Within DFT (r2SCAN), a Ga atom (bonded to 4 O at 1.82 to 1.90 Å) (the lower in coupling of 2 such) in a-InGaZnO4 (cooling rate 270 K/ps) (defect-free, melt-quenched sample 6) (remark: such values missed their lab check; a learned potential made the glass) is found to have a ⁷¹Ga NMR quadrupolar coupling parameter C_Q of -19.2 MHz and an EFG asymmetry parameter η of 0.46.